First-principles data

At the r2SCAN on rescaled PBEsol geometries level, decohesion at a (0001) layer of zinc atoms substituting for cobalt in Co (space group P6<sub>3</sub>/mmc, #194) (zinc sheet concentration 4.78/nm², equivalent to 1 in every 4 primitive planar cells, neutral supercell, split at an interlayer distance of 1.98 Å) (remark: not checked against measurements) shows a change in the rigid work of separation per Zn atom (from the pure crystal's) of -0.63 eV, a peak traction (in rigid separation, estimated at PBEsol's peak opening) of 31.1 GPa and a relative change in the peak traction (from the pure crystal's, estimated at PBEsol's peak opening) of -10.4 %.